Calculated properties

An O atom (neighbours In at 2.11 Å (which has 6 O), In at 2.16 Å (6 O), In at 2.17 Å (6 O), In at 2.21 Å (6 O)) in amorphous InGaZnO4 of low density (5.53 g/cm³) (defect-free, quenched sample 6, 1 eV broadening, energy scale calibrated to ZnO's measured peak) was studied in r2SCAN with a full core hole (remark: such values missed their lab check; a learned potential made the glass), where its onset of the O K-edge absorption (where the cross-section reaches 0.25 Mb) equals 532.08 eV, its centroid of the O K-edge absorption (over 528 to 548 eV) equals 538.28 eV, its peak energy of the O K-edge absorption (1st of 2 peaks) equals 533.6 eV and its peak energy of the O K-edge absorption (2nd of 2 peaks) equals 538.6 eV.